We ran PBEsol ΔSCF on r2SCAN+rVV10 geometries on a surface Mo atom (bonded to 10 Mo, and to Cl of the adsorbate; 0.1 Å above the adsorbate-free surface's top heavy atom; one of 3 alike) beside intact adsorbed SiCl4 on bare (110)-oriented molybdenum surface (coverage 0.89 per nm²) (remark: its lab check passed, but had no case like this; at best metastable, as a reacted form is lower) and found that its E_B(Mo 3d5/2) (E_F = 0, calibrated to one experimental line) is 227.73 eV and its ΔE_B(Mo 3d5/2) relative to the substrate line is -0.17 eV.